{"formula": "ZrNb2Mo2", "case": "(001) thin film, film thickness ~9 Å, plane indexed on the ordered lattice, W replacing the outermost Mo atoms", "xc": "hybrid DFT (HSE06)", "average DOS within approximately ±0.2 eV of the Fermi level [states/eV per atom]": 0.904}
{"formula": "tetragonal Zr2FePd(1 1 0) slab", "sg": "P4/mmm", "case": "film thickness 9.0 Å", "xc": "DFT (r2SCAN)", "average DOS within approximately ±0.2 eV of the Fermi level [states/eV per atom]": 0.752, "spin polarisation in the vicinity of the Fermi level [%]": 0.95, "largest on-site spin moment [μB]": 2.005}